1. zinc-blende GeSi, Cr-for-Si substitution, an ordered alloy, charge 0, spin 1, about Td symmetry, nucleus: Si with 4 Ge at 2.39 to 2.40 Å, 3.92 Å from the atom with the most spin, mean of 12 alike: r2SCAN on HSE06 geometries (remark: may be spin-contaminated) N↑ − N↓ in the atom's Voronoi cell -0.011 electrons
2. gallium zinc oxide (amorphous, 1 Ga per 5 Zn), Zn atom (bonded to 4 O; 3.83 Å from the defect) at interstitial H (charge +1; as a hydroxyl; nearest metals Zn at 2.5 Å, Zn at 2.5 Å, Ga at 2.7 Å, Zn at 2.9 Å and Zn at 3.3 Å): r2SCAN (remark: not checked against measurements; a learned potential made the glass; without the cell's charged background, about 0.2 eV higher per unit of positive charge; with the core hole its sign may differ) Zn 1s binding energy shift in the initial-state approximation, relative to the Zn mean in the pristine film 0.48 eV, change in the atom's initial-state Zn 1s binding energy on introducing the defect 0.00 eV
3. zinc-blende ZnS(110), with one H2S for each top Zn, a third of them split into SH and H, C atom (in C2H6In; bonded to 3 H and In; one of 2 alike) of the adsorbed product of the step S-H* + InMe3 → S-InMe2* + CH4, coverage 0.82 per nm²: PBEsol ΔSCF on r2SCAN+rVV10 geometries (remark: not checked against measurements; the surface is metastable, as it has a lower form; the product may have lower forms) shift in carbon 1s binding energy from that of carbon bonded to 3 H and In in trimethylindium vapour -0.88 eV
4. transition state for conversion of PtF6 and CH3CH2OH into Pt(CH3CH2O)F5 and HF by homogeneous vapor-phase protonolysis, S = 1 pathway, step 2 of 2: ωB97X-D3(BJ) length of the Pt–F bond that is cleaved in the reaction 2.37 angstrom, Mayer bond order of the Pt–F bond broken in the reaction 0.22, length of the H–O bond that is cleaved in the reaction 3.35 angstrom, Mayer bond order of the H–O bond broken in the reaction 0.00, d(Pt–O) for the bond formed by the reaction 2.78 angstrom, Pt-O Mayer bond order (bond formed by the reaction) 0.12
5. β-phase Si3N4(0001) with mixed surface termination, 6.0 NH2 plus 6.0 NH per nm², etch step (*N)2SiF2 + HF(g) + H2O(g) → (*N)SiF3 + *NH + H2O(g) (HF breaking the Si-N back bond, with H2O as the proton's relay; once the site has reacted with 1 HF; the site also has a dative bond to *NH2), 1.50 nm^2 surface supercell: transition-state theory on r2SCAN+rVV10 (remark: this method missed its lab check on barriers; a higher saddle may lie on the way; a lower path may exist) lg(k/s⁻¹) at 25 °C, reactant already adsorbed -9.0, lg(k/s⁻¹) at 250 °C, reactant already adsorbed 0.4, lg(k/s⁻¹) at 600 °C, reactant already adsorbed 5.4
6. NH2/H-terminated AlN(10-10) (one NH2 on each surface Al, one H on each surface N), band of the rock of NH2 bonded to Al (mixed with the Al-N stretch of NH2 bonded to Al; 4 modes per cell) at the reacting site before the step N-H* + Hf(NMe2)4 → N-Hf(NMe2)3* + HNMe2, supercell cross-section 0.9 nm²: rev-vdW-DF2 (remark: not checked against measurements; less sure, as it couples to atoms that were held) surface-normal component of the infrared intensity per cell 71 km/mol
7. CH3/Rh(111) precovered with hfac at a density of 1.3 nm⁻², 1.57 nm² cell, hfac: hexafluoroacetylacetonate: optB88-vdW//rev-vdW-DF2 (remark: the same calculation in rev-vdW-DF2 missed its lab check on clean surfaces) energy of adsorption (negative = exothermic) -2.13 eV
8. bilayer of BiTeI (Te-Bi-I from the bottom) midway between AbC AcB and AbC BaC stacking, anion positions in capital letters, lowest atomic plane first: r2SCAN+rVV10 (remark: not checked against measurements) ΔE vs. AbC AcB stacking 18.58 meV per unit cell, perpendicular distance between facing atomic planes of neighbouring layers 3.461 angstrom, dipole potential step (upper vacuum relative to lower vacuum) -791.0 mV
9. 6-cation-layer brookite TiO2(111) slab in vacuum, indexed with a = 9.2 Å, b = 5.4 Å, c = 5.1 Å, no adsorbates: LDA on r2SCAN+rVV10 geometries (remark: not checked against measurements) surface energy γ (mean of both faces) 1.11 J/m², absolute electrostatic potential energy difference between the vacuum regions on either side of the slab 0.01 eV
10. Co substituting for Si at the Σ5 (210)[001] symmetric tilt grain boundary in fluorite NiSi2, solute coverage of one atom per 1.30 nm²: PBEsol (remark: not checked against measurements; the fracture surfaces are metastable; the cut leaves faces that lie above the crystal's plain ones) change in Griffith work of interfacial separation per solute atom (Rice-Wang, negative if embrittling), solute at the energetically preferred site on either fracture surface 0.34 eV
11. complexation equilibrium [Y(C2H3O2)(H2O)6]²⁺ + C2H3O2⁻ ⇌ [Y(C2H3O2)2(H2O)5]⁺ + H2O in water, ligand, in any protonation state: acetate: ωB97M-V/C-PCM//B3LYP-D4 with no outer waters (remark: the same calculation in ωB97M-V/SMD missed its lab check) log10 of the complex formation constant at 25 °C 15.9
12. 4H-CSi, B-for-Si substitution, Wyckoff 2b site, 4-fold coordinated by C, mean neighbour distance 1.89 Å: r2SCAN closest boron–carbon distance, charge state 0 1.66 angstrom, off-centre displacement of the B atom at charge 0 0.30 angstrom
13. indium zinc oxide (amorphous, 1 In per 1 Zn), In atom (bonded to 6 O; 3.67 Å from the defect) at an O vacancy holding two H (charge 0; as two H on metals; the missing O was bonded to 3 In and 1 Zn; nearest metals Zn at 1.9 Å, In at 2.1 Å, In at 2.2 Å, In at 2.8 Å and In at 3.0 Å): HSE06 on r2SCAN geometries (remark: such values missed their lab check, which had only other elements; a learned potential made the glass) ¹¹⁵In quadrupolar coupling constant C_Q -146 MHz
14. Ta (P42/mnm), H trapped at a vacancy, the lowest of the inequivalent Ta sites, H next to 4 Ta: r2SCAN (remark: rough, from a coarse k-mesh) V_rel -8.3 Å3
15. monoclinic O2Zr (No. 14), C-for-O substitution paired with a Ca-for-Zr substitution, defect charge -2, O site with CN = 3, host d(O–Zr) = 2.05–2.16 Å: r2SCAN partial charge q from Bader analysis of one Zr atom 2.3 Å away from the defect center, the lower in signed value of 2 types there 2.44 e, q_Bader(Zr) for one atom 2.3 Å from the defect center (higher of 2 distinct values at this distance) 2.51 e, net Bader charge of one oxygen atom located 2.3 Å from the centre of the defect -1.37 e, net Bader charge of one oxygen atom located 2.4 Å from the centre of the defect -1.30 e, net Bader charge of one oxygen atom located 2.6 Å from the centre of the defect -1.34 e, net Bader charge of one oxygen atom located 2.8 Å from the centre of the defect -1.31 e
16. CCHCH(O)CHCH ring adsorbed on Pt(111): r2SCAN+rVV10//rev-vdW-DF2 (remark: the same calculation in rev-vdW-DF2 missed its lab check) E_form (ref. H2O(g), CH4(g), H2(g)) 6.73 eV
17. BN in the cubic F-43m structure with 6.25% of the N atoms replaced by Si (5.3×10²¹ cm⁻³), regular array of uncharged dopant atoms, r2SCAN-optimized cell of the undoped host, site point group -43m, spin-orbit effects omitted: r2SCAN (remark: not checked against measurements; another form is close in energy, and other methods may prefer it; its carriers are neither clearly free nor bound) energy shift of the bottom of the conduction band on doping, with the cores of the host atoms lined up 0.033 eV, Bloch spectral weight of the CB edge 95 %, Si character of the CBM 8.0 %, minority-spin CBM minus majority-spin CBM 0.075 eV
18. O vacancy with added NH near the interface of Al2SiO5 on GaN(0001), 0.8 Å from the Ga-face GaN (0001) interface (interface 1) into the amorphous Al2SiO5: HISS (remark: one site in one model; a metastable level in HSE06; the same calculation in HSE06 missed its lab check) defect transition level (+2/+1) above EV of GaN 1.86 eV, defect transition level (+1/0) above EV of GaN 1.13 eV
19. clean ZrN(100) surface after uptake of 4.8 O atoms/nm², reaction O(g) → O(surface), 0.84 nm^2 surface supercell: rev-vdW-DF2//r2SCAN+rVV10 (remark: not checked against measurements; a rebuilt layer, which a real surface needn't reach) mean differential reaction energy over the range from zero to this coverage -7.00 eV
20. gallium zinc oxide (amorphous, 2 Ga per 1 Zn), O atom (bonded to 1 Ga and 2 Zn; 3.81 Å from the defect) at an O vacancy (charge 0; the missing O was bonded to 2 Ga and 2 Zn; nearest metals Ga at 1.6 Å, Ga at 1.8 Å, Zn at 2.5 Å, Zn at 2.6 Å and Zn at 2.8 Å): r2SCAN (remark: not checked against measurements; a learned potential made the glass; with the core hole its sign may differ) O 1s binding energy shift in the initial-state approximation, relative to the O mean in the pristine film -0.19 eV, change in the atom's initial-state O 1s binding energy on introducing the defect 0.15 eV
21. NTi (No. 225), ordered alloy with V on 1 of 8 Ti sites, neutral Ti7VN8 cell of symmetry Fm-3m, in tension along [100], other stresses relaxed: r2SCAN length of the most stretched V–N bond at 0% tensile strain 2.121 angstrom, length of the most stretched V–N bond at 1% tensile strain 2.143 angstrom, length of the most stretched V–N bond at 2.5% tensile strain 2.176 angstrom, length of the most stretched V–N bond at 5% tensile strain 2.231 angstrom, length of the most stretched V–N bond at 7.5% tensile strain 2.286 angstrom, length of the most stretched V–N bond at 10% tensile strain 2.342 angstrom
22. MoO2Cl2 on InP(100) (2×2) with P dimers each bearing a single H, molecularly adsorbed at 0.72 per nm²: HSE06-D3//r2SCAN+rVV10 (remark: not checked against measurements) adsorption energy, defined as E(adsorbate/surface) − E(surface) − E(free adsorbate) -1.43 eV
23. reaction Mo(NH3)Cp2* → MoCp2* + NH3* on Mo/N-terminated β-Mo2N(001): RPBE//rev-vdW-DF2 (remark: this method puts whole depositions too far uphill; an adsorbate's ring lies on the surface, and has nearly left its metal; the program warned about an electronic state) energy change of the surface reaction, each species adsorbed on its own -1.21 eV
24. neodymium-doped ZrO2 in the polar Pca2_1 phase, Nd on 6.25% of cation sites with compensating V_O on 1.56% of O sites, (111) thin film, in-plane biaxial strain +2%, one Zr30Nd2O63 quasirandom supercell, homogeneous ferroelectric switching with the path passing through the tetragonal polymorph: r2SCAN+rVV10 (remark: the tetragonal structure is distorted) average displacement of the anions with respect to the cations 0.467 angstrom, effective charge of an anion over its travel -1.96 e
25. GaSb (F-43m) at 6.25% Ge occupancy of the Ga site (1.1×10²¹ Ge atoms per cm³), periodic dopant array, charge state q = 0, cell fixed to the undoped r2SCAN+rVV10 lattice, no SOC: HSE06 on r2SCAN geometries (remark: not checked against measurements) cell volume times rms matrix element of the dopant potential between conduction states separated by 1.03 Å⁻¹ and lying 0.17 eV from the band edge 110 eV Å³
26. wurtzite GaN (P63mc), O on N's site next to a vacancy of N, net spin 0 μB at charge +2 and 1 μB at charge +1, in a metastable form at charge +2: DD-r2SCAN + one-dimensional multiphonon theory with HSE06 coupling (remark: the pair isn't bound at some charges; from an extrapolated curve; such values missed their lab check badly, and real capture can be far faster) direct multiphonon electron capture cross-section at 300 K, charge state +2 2.8e-14 cm²
27. amorphous In-Ga oxide (In:Ga = 3:1), H atom (neighbours Ga at 1.54 Å (which has 3 O); nearest O at 2.27 and 2.75 Å) at an O vacancy holding one H (charge 0; as H on metal; the missing O was bonded to 2 In and 1 Ga; nearest metals In at 2.0 Å, Ga at 2.2 Å, Ga at 2.9 Å, In at 3.3 Å and In at 3.6 Å): r2SCAN (remark: a learned potential made the glass; it may ionize in a larger cell; this form is never the stable one in HSE06) integrated s spin density within the atom's PAW sphere 0.009 electrons
28. dehydrated amorphous SiO2 with strained, exposed Si sites and 1.4 free OH/nm², N atom (bonded to 2 C and Ta, and to Si of the surface; one of 2 alike) of intact adsorbed Ta(NMe2)5, 0.69 nm⁻² coverage: HSE06 ΔSCF on r2SCAN+rVV10 geometries (remark: not checked against measurements; one small patch, and a learned potential made the glass; the surface is metastable, as it has a lower form; at best metastable, as a reacted form is lower) shift of the N 1s binding energy relative to N bonded to 2 C and Ta in gaseous Ta(NMe2)5, mean over 5 alike atoms 1.62 eV
29. lanthanum-doped HfO2 in the polar Pca2_1 phase, La on 12.5% of cation sites with compensating V_O on 3.12% of O sites, biaxially strained (0%) (111) film, single Hf28La4O62 SQS, coherent polarization reversal, O-crossing path through Pbcm (cation planes traversed): HSE06 on r2SCAN+rVV10 geometries (remark: not checked against measurements; includes an atom's hop to another site) energy barrier to polarisation reversal, ΔEb 203.7 meV per formula unit
30. Ga vacancy near the SiO2/Al0.25Ga0.75N interface, polar faces, 1.2 Å into the Al0.25Ga0.75N from interface 2 (N-face (000-1) Al0.25Ga0.75N against SiO2), site bonded to 4 N: HSE06 (remark: one site in one model; the defect moves or rebonds away from this site; not converged with the cell's size; an unsure charge correction; this method missed its lab check) defect transition level (-2/-3) above EV of Al0.25Ga0.75N 2.27 eV, E_CBM(Al0.25Ga0.75N) − ε(-2/-3) 1.45 eV, -2/-3 trap level above the valence band edge of amorphous SiO2 3.16 eV, energy from the -2/-3 transition level up to the amorphous SiO2 CBM 4.31 eV
31. Al3Pd2 (No. 164), D5₁₃ structure, (0001)[-12-10] shear, all other stress components relaxed: r2SCAN (remark: the indices depend on the axes' setting, which may be turned 180° about c from the usual one) stored elastic energy under 18.4% shear deformation 110.7 meV per atom, stored elastic energy under 18.8% shear deformation 115.2 meV per atom, stored elastic energy under 19.2% shear deformation 119.6 meV per atom, stored elastic energy under 21% shear deformation 129.0 meV per atom
32. bixbyite In2O3 (No. 206), C-for-O substitution paired with a Sn-for-In substitution, charge 0, spin 1/2, on the In site with 6 O at a mean 2.18 Å, about C1 symmetry, nucleus: In with 5 O at 2.14 to 2.43 Å and 1 C at 2.18 Å, 2.18 Å from the atom with the most spin: HSE06 (remark: the isotropic part lacks core polarization) principal ¹¹⁵In hyperfine coupling constant of smallest magnitude -220 MHz, ¹¹⁵In A-tensor principal component (middle in magnitude) -230 MHz, ¹¹⁵In hyperfine A-tensor eigenvalue with the largest absolute value -236 MHz